| Formula | Space group | Case | Method | Result |
|---|---|---|---|---|
| full-Heusler FeCo2Ga | - | at 4.5 GPa | PBEsol+DMFT | largest lasting magnetic moment of any d shell in the paramagnetic regime 2.571 μ_B; max. d-shell μ_inst 2.778 μ_B |
| intermetallic ScTiPt | P-62m | - | PBEsol+DMFT | largest lasting magnetic moment of any d shell in the paramagnetic regime 0.210 μ_B; max. d-shell μ_inst 1.651 μ_B; mass enhancement factor 1.142 |
| Cu4MnTe3Se | Cm | - | PBEsol+DMFT | largest lasting magnetic moment of any d shell in the paramagnetic regime 3.663 μ_B; max. d-shell μ_inst 3.802 μ_B |
| LuNi2Ge2 (lutetium nickel germanide) | I4/mmm | on the lattice of UNi2Ge2 | PBEsol+DMFT | largest lasting magnetic moment of any d shell in the paramagnetic regime 0.072 μ_B; max. d-shell μ_inst 0.983 μ_B; mass enhancement factor 1.201 |
| NbCuTe2 (niobium copper telluride) | P21/m | - | PBEsol+DMFT | largest lasting magnetic moment of any d shell in the paramagnetic regime 0.124 μ_B; max. d-shell μ_inst 1.733 μ_B; mass enhancement factor 1.091 |
| intermetallic IrNiCu2Ag3 | Cm | - | PBEsol+DMFT | largest lasting magnetic moment of any d shell in the paramagnetic regime 0.415 μ_B; max. d-shell μ_inst 1.003 μ_B; mass enhancement factor 1.444 |
| Sm2YMn4Sn4 | Immm | - | PBEsol+DMFT | largest lasting magnetic moment of any d shell in the paramagnetic regime 3.443 μ_B; max. d-shell μ_inst 3.602 μ_B |
| ZrV2CrC4 (zirconium vanadium chromium carbide) | R3m | - | PBEsol+DMFT | largest lasting magnetic moment of any d shell in the paramagnetic regime 0.681 μ_B; max. d-shell μ_inst 2.002 μ_B; mass enhancement factor 1.400 |
| Ta3NbO6 | P-1 | - | PBEsol+DMFT | largest lasting magnetic moment of any d shell in the paramagnetic regime 0.000 μ_B; max. d-shell μ_inst 1.553 μ_B |
| Y2Co5As2 (yttrium cobalt arsenide) | P4/mmm | - | PBEsol+DMFT | largest lasting magnetic moment of any d shell in the paramagnetic regime 0.702 μ_B; max. d-shell μ_inst 1.530 μ_B; mass enhancement factor 1.859 |
| Zr2TiCN2 | P3m1 | +3.6% shear strain between [0001] and [1-100] | PBEsol+DMFT | largest lasting magnetic moment of any d shell in the paramagnetic regime 0.062 μ_B; max. d-shell μ_inst 1.444 μ_B; mass enhancement factor 1.050 |
| intermetallic CoAg2AuIn2 | P-4m2 | on the lattice of CoPd2AuIn2 | PBEsol+DMFT | largest lasting magnetic moment of any d shell in the paramagnetic regime 0.579 μ_B; max. d-shell μ_inst 1.515 μ_B; mass enhancement factor 1.643 |